ordered Hf0.4Ti0.6N (#139), neutral nitrogen vacancy (V_N) (next to 1 Hf and 5 Ti), 50-atom simulation cell, with respect to the elemental phases; r2SCAN+D3(BJ)-ATM (remark: doubtful: it includes the strain energy of another functional's geometry); E_f 3.1 eV
zinc-blende GaP, neutral gallium vacancy (V_Ga), 32-atom cell, Ga-rich growth conditions; PET-OMat-S (machine-learned potential); E_f 4.3 eV
ordered Hf0.5Zr0.5O2 (#7), neutral interstitial zirconium (Zr_i), 24-atom simulation cell, with respect to the elemental phases; GGA-PBE; E_f 4.7 eV
Ga4AlAs5 (R3m), neutral Ga-on-Al antisite, 40-atom cell, from the pure elements; r²SCAN (remark: doubtful); E_f 0.4 eV
Pb2AlNbO6 (#123), neutral oxygen vacancy (V_O) (next to 2 Al), 30-atom simulation cell, with respect to the elemental phases; GGA-PBE; E_f 4.6 eV
chalcopyrite ZnGeAs2, neutral arsenic-on-germanium antisite defect (As_Ge), 32-atom simulation cell, with respect to the elemental phases; SevenNet-0+D3(BJ) (machine-learned potential); E_f 0.4 eV
Ti3MoAl8 (#44), neutral aluminum vacancy (V_Al) (site 4 of 8), 24-atom simulation cell, with respect to the elemental phases; MACE-MPA-0 (machine-learned potential); E_f 2.1 eV
inverse spinel Cd2SnO4 (#74), neutral cadmium vacancy (V_Cd) (6-fold site), 28-atom simulation cell, with respect to the elemental phases; revPBE (remark: doubtful: it includes the strain energy of another functional's geometry); E_f 4.7 eV